First-principles data

MS-PBEl gives Ca6TaSO7 (F-43m) a mean density of states in a window of roughly ±0.4 eV centred on EF of 0.315 states/eV per atom. vdW-DF-cx gives Ir2Ga5 (C2/c) (-3% uniaxial strain along [010]) a mean density of states in a window of roughly ±0.4 eV centred on EF of 0.185 states/eV per atom. HSE06 gives Ca2PtRhSi2 (P2_1/m) a mean density of states in a window of roughly ±0.4 eV centred on EF of 0.344 states/eV per atom. r²SCAN+rVV10 predicts that Ti2RuNi2Si5 (P4/mmm) has a mean density of states in a window of roughly ±0.4 eV centred on EF of 0.451 states/eV per atom. r²SCAN+rVV10 predicts that NiPdIn2 (Pmm2) has a mean density of states in a window of roughly ±0.4 eV centred on EF of 0.387 states/eV per atom. r²SCAN+D3(BJ) gives MoSeTe (Pm) (-1.5% biaxial strain in the (001) plane, other dimensions held) a mean density of states in a window of roughly ±0.4 eV centred on EF of 0.264 states/eV per atom, an energy difference ΔE with respect to the unstrained lattice of 6.926 meV atom⁻¹ and an average in-plane stress (tensile positive) of -3.111 GPa. r2SCAN gives Zr2W3TiC6 (P4mm) a mean density of states in a window of roughly ±0.4 eV centred on EF of 0.368 states/eV per atom. TM gives VSn2PtS8 (P-3m1) (on the lattice of VSn2PtSe8) a mean density of states in a window of roughly ±0.4 eV centred on EF of 0.306 states/eV per atom, a spin polarisation of the electronic states near the Fermi level of 75.26 % and a maximum atom-resolved spin moment of 1.434 μ_B. OFR2 predicts that ZrTaGeSn (P3m1) has a mean density of states in a window of roughly ±0.4 eV centred on EF of 0.530 states/eV per atom. r2SCAN predicts that La2BiTe (Pmmn) has a mean density of states in a window of roughly ±0.4 eV centred on EF of 0.522 states/eV per atom and a relative energy E_rel (reference: I41/amd ordering) of 4.020 meV atom⁻¹. BEEF-vdW gives FeIr3 (Pm-3m) (+0.8% uniaxial strain along [001]) a mean density of states in a window of roughly ±0.4 eV centred on EF of 1.120 states/eV per atom, a maximum atom-resolved spin moment of 2.715 μ_B, an energy difference ΔE with respect to the unstrained lattice of 0.804 meV atom⁻¹ and an applied uniaxial stress (σ > 0 for tension) of 2.323 GPa. PBEsol+SOC predicts that W2VO6 (P4_2/mnm) has a mean density of states in a window of roughly ±0.4 eV centred on EF of 0.457 states/eV per atom, a maximum atom-resolved spin moment of 1.601 μ_B and a maximum on-site orbital magnetic moment (absolute value) of 0.057 μ_B.